First-principles data

TaAsTe [P4/nmm]
functional: r2SCAN meta-GGA
density ρ: 9.103 g/cm^3
average nearest-neighbor distance: 2.760 Å
cell length a: 3.737 Å
c lattice constant: 10.02 Å
mean Te-site bond distance (CN = 5): 3.141 Å

Ru-Rh compound Ru5Rh3 [Im-3m]
functional: HSE06 hybrid DFT
calculated energy band gap: 0.00 eV